DFT results

1. Na3B20 (P2/m), C incorporated on the B sublattice (site 2 of 6), 1 in 40: DFT-LDA (remark: doubtful: it includes the strain energy of another functional's geometry) energy of substitution -0.8 eV